DFT-PBEsol run on ordered ReO3-type F6FeZr, in the unit cell of MnZrF6 finished: net spin moment = 0.50 μB per atom
DFT-PBEsol run on rhombohedral perovskite CsGeI3, ε_biax = +1% in the (11-20) plane finished: frequency of the lowest Γ-point optical mode (negative values denote imaginary frequencies) = 19.05 1/cm
DFT (r2SCAN) run on trigonal Hg3Mg3SeTe5 (space group P3m1, no. 156) finished: mh* (harmonic average over directions) = 0.211 m_e
DFT (LDA) run on TaInPBr, sheet, on the lattice of TaInPI (remark: doubtful) finished: electron affinity χ = 3.89 eV
PET-MAD-S 1.6+D3(BJ) (machine-learned potential) run on GeMgO3 ilmenite finished: VRH shear modulus G = 108.5 GPa, E_VRH = 272.5 GPa, elastic stiffness c11 = 381.0 GPa, elastic stiffness c12 = 142.3 GPa, elastic stiffness c13 = 84.03 GPa, elastic stiffness c33 = 311.1 GPa
DFT (LDA) run on tetragonal GeP2Se4 (space group I-4m2, no. 119) finished: average volume per atom = 20.3 A^3/atom
DFT-PBE run on tetragonal AlN2Sc (space group P4/mmm, no. 123) finished: VRH shear modulus G = 168.4 GPa, E_VRH = 400.1 GPa, elastic stiffness c11 = 465.4 GPa, elastic stiffness c12 = 49.86 GPa, elastic stiffness c13 = 130.0 GPa
DFT (r2SCAN) run on monoclinic Al3Ga2InN6 (space group Cm, no. 8), at 16 GPa finished: conduction-band effective mass = 0.27 m_e
DFT-PBEsol run on trigonal Al2Ga (space group P-3m1, no. 164), ε_biax = -2.4% in the (0001) plane (remark: doubtful: the k-mesh, or the interpolation on it, may be too coarse; without LO-TO splitting) finished: maximum zone-center phonon frequency (no LO-TO splitting) = 247 1/cm
DFT-PBEsol run on HfSnTe8Zr2, two-dimensional structure (remark: doubtful) finished: work function φ = 5.12 eV
DFT-PBEsol run on trigonal C3MoN3Ta5 (space group P3m1, no. 156), -1% axial strain in the [11-20] direction finished: avg. transverse strain εT = 0.236 %
PET-OMAD-S (machine-learned potential) run on SnPbGe2 (space group P3m1) finished: bulk modulus B = 44 GPa